Task: estimate the PBEsol result for B2 cobalt aluminide(110) surface (16.1 Å film).
Answer: vacuum work function 4.95 eV

Task: estimate the r²SCAN result for Pd4Se(001) surface [P-42_1c] (11.3 Å film).
Answer: vacuum work function 4.72 eV

Task: estimate the PBEsol result for CuAl(010) surface [P2_1/m] (6.8 Å film).
Answer: vacuum work function 4.22 eV

Q: What does PBEsol give for L12 Fe3Ge(111) surface (8.3 Å film)?
A: The vacuum work function is 4.78 eV.

Task: estimate the RPBE result for TiHfSi2(010) surface [Pmc2_1] (15.3 Å film).
Answer: vacuum work function 3.53 eV

Q: What does rev-vdW-DF2 give for MoW2Ge2Si4(100) surface [Fmm2] (4.6 Å film)?
A: The vacuum work function is 4.88 eV.

Q: What does LDA give for the (100) surface of YTiGe [P4/nmm] (6.0 Å film)?
A: The vacuum work function is 3.69 eV.

Task: estimate the PBEsol result for the (001) surface of Co [Fm-3m] (8.7 Å film).
Answer: vacuum work function 4.79 eV
Experiment gives Co (fcc, Fm-3m) a work function of 5 eV.

Task: estimate the PBE result for CuAuHf4(100) surface [C2/m] (22.9 Å film).
Answer: vacuum work function 3.93 eV

Q: What does PBEsol give for a (100) film of AgCu2Sn (about 9 Å thick (on the ordered crystal's own axes), with In for the outermost Sn)?
A: The vacuum work function is 4.65 eV.

Task: estimate the PBEsol result for a two-dimensional crystal of Ta2PdS3Se3 (remark: doubtful).
Answer: vacuum work function 5.38 eV

Q: What does PBE give for TiZrSi2(100) surface [P2_1/m] (15.4 Å film)?
A: The vacuum work function is 3.63 eV.

Q: What does PBE give for cobalt(II) telluride(11-20) surface [P6_3/mmc] (3.9 Å film)?
A: The vacuum work function is 4.30 eV.

Q: What does PBE give for the (110) surface of Li2ZnGe [F-43m] (8.6 Å film)?
A: The vacuum work function is 3.32 eV.

Task: estimate the PBE result for a (0001) thin film of niobium disilicide (about 13 Å thick, with Hf for the outermost Nb).
Answer: vacuum work function 3.54 eV

Task: estimate the rev-vdW-DF2 result for the (11-20) surface of ScAuGe [P63mc] (4.3 Å film) (remark: doubtful: the cells may differ in a second way, such as a distortion that only some of them made, so their differences needn't come from the stated change).
Answer: vacuum work function 4.51 eV

Q: What does RPBE give for the (001) surface of TiGeSi [C2/c] (10.7 Å film)?
A: The vacuum work function is 3.72 eV.

Task: estimate the WC result for a two-dimensional crystal of Sn2Hf2Te3SSe4 (remark: doubtful).
Answer: vacuum work function 5.69 eV

Task: estimate the r²SCAN result for CoTh2N3(100) surface [Immm] (5.3 Å film).
Answer: vacuum work function 3.69 eV

Task: estimate the optB88-vdW result for a two-dimensional crystal of SnTiSe4 [P2/m] (2 layers) (remark: doubtful: the cells may differ in a second way, such as a distortion that only some of them made, so their differences needn't come from the stated change).
Answer: vacuum work function 5.97 eV

Task: estimate the HSE06 result for a two-dimensional crystal of NbCrSe4 [Pmn2_1] (2 layers) (remark: doubtful: this k-mesh is coarse for a metal).
Answer: vacuum work function 5.61 eV

Task: estimate the PBEsol result for the (110) surface of ScTaRuFe [P4mm] (6.6 Å film).
Answer: vacuum work function 4.37 eV

Task: estimate the LDA result for a two-dimensional crystal of GaNiS2BrCl (remark: doubtful).
Answer: vacuum work function 5.84 eV

Q: What does LDA give for L12 Au3Pt(111) surface (9.3 Å film)?
A: The vacuum work function is 5.76 eV.

Q: What does PBE+D3(BJ) give for a two-dimensional crystal of Sn2TaS5Se [Cm] (1 layer)?
A: The vacuum work function is 5.74 eV.

Task: estimate the LDA result for MoWN2(11-20) surface [P3m1] (7.3 Å film).
Answer: vacuum work function 4.30 eV

Task: estimate the PBEsol result for Co2Fe3(010) surface [Fmmm] (4.0 Å film).
Answer: vacuum work function 4.96 eV

Q: What does r²SCAN give for copper disulfide(001) surface [Pa-3] (5.7 Å film)?
A: The vacuum work function is 5.44 eV.

Task: estimate the LDA result for a two-dimensional crystal of WNbTe4 [Cm] (3 layers).
Answer: vacuum work function 5.21 eV

Task: estimate the PBEsol result for SnAuNi2(001) surface [Cmcm] (8.6 Å film).
Answer: vacuum work function 4.83 eV

Q: What does BLYP give for monoclinic trinickel tetraselenide(001) surface (5.3 Å film)?
A: The vacuum work function is 4.92 eV.

Task: estimate the PBE result for the (001) surface of AuCuSn2 [Pnnm] (8.8 Å film).
Answer: vacuum work function 4.42 eV